Simulation summary

Within DFT-LDA, La2O2Se in P-3m1 (+2% uniaxial strain along [0001], other dimensions held) is found to have a hole effective mass (harmonic mean over directions) of 0.919 m_e. the Mo-Pd compound Mo2Pd3 in Cmcm was studied in PET-OMAD-S (machine-learned potential), where its Hill shear modulus equals 92.01 GPa, its VRH Young's modulus equals 244.7 GPa, its highest Γ-point phonon frequency of the simulation cell equals 225.1 1/cm, its isotropic Poisson ratio (VRH) equals 0.329, its longitudinal wave velocity of the polycrystalline aggregate equals 5.589 km/s and its transverse sound velocity vt of the polycrystalline aggregate equals 2.819 km/s. Within DFT (PBE), MoRe3S4Te4 in R3m ((0001)-plane biaxial strain: +3%) is found to have a calculated energy band gap of 0.00 eV. Within DFT (PBEsol), SnSi7C5Ge3 in Pm ((010)-plane biaxial strain: +1.5%) is found to have a d_max from Ge to its first coordination shell of 2.640 Å and a strain along the (010) plane normal of -0.613 %. the ruthenium cobalt nickel silicide RuCoNi2Si8 in P2/m ((001)-plane biaxial strain: -1.2%) was studied in DFT (PBE), where its d_max from Ni to its first coordination shell equals 2.404 Å and its strain along the (001) plane normal equals 1.260 %. Within DFT (PBEsol), SrMgHfZrO6 in Pmm2 (under 8 GPa pressure) is found to have an a-axis length of 5.672 Å, a b-axis lattice constant of 5.675 Å, a c of 4.125 Å, a theoretical density of 5.974 g cm⁻³, an average nearest-neighbour interatomic distance of 2.057 Å and a shortest Mg–neighbor distance in the first coordination shell of 2.075 Å. the calcium tin cadmium oxide CaSn2CdO4 in Pm (under 3 GPa pressure) was studied in DFT (PBE), where its calculated energy band gap equals 0.70 eV. Within DFT (PBE), the scandium gallium nitride Sc2GaN3 in P-3m1 is found to have a hole effective mass (harmonic mean over directions) of 0.621 m_e, a Hill shear modulus of 104.1 GPa, a VRH Young's modulus of 266.5 GPa, an elastic constant C11 of 396.9 GPa and an elastic constant C12 of 125.3 GPa. Within AM05, Hf2CoCu in P4/mmm (on the lattice of Ti2CoCu) is found to have a mean density of states in a window of roughly ±0.2 eV centred on EF of 0.713 states/eV per atom, an average Fermi velocity of 4.670 10⁵ m/s and a largest local magnetic moment (spin contribution) of 0.000 μ_B. Within DFT (PBEsol), Ga3AlN4 in Pm (+2% biaxial strain in the (001) plane, other dimensions held) is found to have an average nearest-neighbour interatomic distance of 1.941 Å, a shortest Ga–neighbor distance in the first coordination shell of 1.954 Å and a d_max from Ga to its first coordination shell of 1.995 Å. BC8 germanium ((110)-plane biaxial strain: +3%) was studied in MS2, where its mean density of states in a window of roughly ±0.2 eV centred on EF equals 0.143 states/eV per atom. the magnesium titanium silicide MgTi11Si8 in P4/m (under biaxial strain of +1.6% in the (001) plane, other dimensions fixed) was studied in DFT (PBE), where its mean density of states in a window of roughly ±0.4 eV centred on EF equals 0.767 states/eV per atom, its strain-induced change in total energy equals 6.796 meV/atom and its average in-plane normal stress (+ tensile, − compressive) equals 5.070 GPa.